Calculated properties

- tetragonal Sr5CaPb2O8 (I-42m), carriers: holes: HSE06 with spin-orbit coupling where it matters, at 300 K density-of-states mass of the holes in HSE06 0.28 mₑ